Simulation summary

Cu2AuTaTe4 (space group P-42m, tetragonal)
functional: r2SCAN+D3
formation energy from the elements: -0.3 eV/atom

Ti3Ni2Si (space group Fd-3m)
functional: r2SCAN
formation energy from the elements: -0.6 eV/atom

Li2Sr2Nb3O10 (space group I4/mmm)
functional: r2SCAN
calculated density: 5.03 g/cc
energy above the convex hull of competing phases: 10 meV per atom
cohesive energy: 6.19 eV/atom
DOS at the Fermi level: 0.18 per eV per atom

Na2B2F7(BF4) (space group C2)
functional: PBE
formation energy from the elements: -2.9 eV/atom